DFT results

Si0.5Ge0.5(100)-(2×1), with one H on each dimer atom versus amorphous SiO2 with 4.1 OH per nm², initial uptake of GeH4 with no inhibitor, precursor at 10 Pa by transition-state theory on HSE06-D3(BJ)//r²SCAN+rVV10 (no better than guessing on published processes) (remark: r2SCAN+rVV10 missed its lab check on sticking probabilities; first steps on ideal surfaces, not a film's selectivity; one patch of a glass that a learned potential made; the reference surface relaxed to a lower form; the slab has a lower form; this approach missed its lab check on selectivity) => log10 of the uptake rate on H-terminated SiGe over that on SiO2 (400 °C) -1.2, log10 of the uptake rate on H-terminated SiGe over that on SiO2 (500 °C) -0.9, log10 of the uptake rate on H-terminated SiGe over that on SiO2 (600 °C) -0.6